Simulation summary

When YScTaNbO8 in P2 is calculated with LDA (remark: doubtful: it includes the strain energy of another functional's geometry), the mixing energy relative to Sc2TaNbO8 and Y2TaNbO8 in the P2 structure is 27.83 meV/atom.